Simulation summary

[r2SCAN] β-Si3N4 (P63/m), interstitial N, most favourable atomic arrangement for each defect charge (remark: not checked against measurements): relaxation volume (charge 0) = 11.6 Å³
[HSE06] C (Fd-3m), W on C's site, in its lowest form at each charge: relaxation volume (charge +1, Fermi level at the valence band top) = 14.9 Å³, relaxation volume (charge +1, Fermi level at the conduction band bottom) = 15.7 Å³, slope of the formation energy with tensile biaxial strain in the (001) plane (charge +1, Fermi level at the valence band top, minimum over orientations) = -817 meV/%, slope of the formation energy with tensile biaxial strain in the (001) plane (charge +1, Fermi level at the valence band top, maximum over orientations) = -673 meV/%, slope of the formation energy with tensile strain under uniaxial stress along [110] (charge +1, Fermi level at the valence band top, minimum over orientations) = -404 meV/%, slope of the formation energy with tensile strain under uniaxial stress along [110] (charge +1, Fermi level at the valence band top, maximum over orientations) = -333 meV/%
[DD-r2SCAN] wurtzite AlN (P63mc), Os on Al's site, in its lowest form at each charge (remark: not checked against measurements): relaxation volume (charge -1, Fermi level at the valence band top) = 6.5 Å³, relaxation volume (charge -1, Fermi level at the conduction band bottom) = -0.5 Å³, slope of the formation energy with tensile biaxial strain in the (001) plane (charge -1, Fermi level at the valence band top) = -376 meV/%, slope of the formation energy with tensile strain under uniaxial stress along [100] (charge -1, Fermi level at the valence band top) = -134 meV/%
[PBEsol] B2 AlNi (Pm-3m), Ru substituting for Al (remark: not checked against measurements): relaxation volume = 1.3 Å³, slope of the formation energy with tensile biaxial strain in the (001) plane = -10 meV/%, slope of the formation energy with tensile strain under uniaxial stress along [100] = -3 meV/%